formula & symmetry & system & theory & remark & result \\
\hline
NaCdPO4 & I-4 & -1.5% biaxial strain in the (100) plane & r2SCAN & - & energy relative to the unstrained cell 1.555 meV/atom; mean in-plane stress, positive in tension -1.097 GPa \\
rhombohedral Te$_{2}$Zr & No. 166 & +1% (0001) biaxial strain & BEEF-vdW & without LO-TO splitting & highest zone-center phonon frequency 199 cm⁻¹ \\
rhombohedral ordered ScSe$_{0.5}$Te$_{0.5}$ & No. 166 & - & PBEsol & - & volume 22 Å³ per atom \\
orthorhombic ordered FrRb$_{3}$Te$_{1.5}$Se$_{0.5}$ & No. 42 & - & HSE06 & - & volume 53 Å³ per atom \\